Task: estimate the HSE (33% exact exchange) with PBEsol spin-orbit shift result for a crystal of GaSb grown at anion share 0.5 and a temperature of 525 °C, with zinc doping of 10^19.3 per cm³.
Answer: acceptor ionization energy 0.0106 eV

Task: estimate the HSE06 result for Tl(BF₄)F₂ (P2₁).
Answer: computed minimum direct band gap 3.83 eV

Q: What does r2SCAN give for matlockite-type barium hydride chloride?
A: The ΔEf is -1.9 eV/atom.

Q: What does r2SCAN+rVV10 give for chalcopyrite lithium gallium telluride (I4̄2d)?
A: The net magnetization is 0.0 μB/atom.